DFT results

Crystal & Method & Remark & Thermochemical reaction threshold ΔE(0 K) [eV] \\
\hline
the gas-phase dissociative ionization e⁻ + ZnMe(iBu) → Zn(iBu)⁺ + CH3 + 2 e⁻ & B2GP-PLYP-D3(BJ)//ωB97X-D3(BJ) & not checked against measurements & 9.71 \\
the gas-phase dissociative ionization e⁻ + BCl2(OtBu) → BCl(OtBu)⁺ + Cl + 2 e⁻ & B2GP-PLYP-D3(BJ)//ωB97X-D3(BJ) & not checked against measurements & 10.99 \\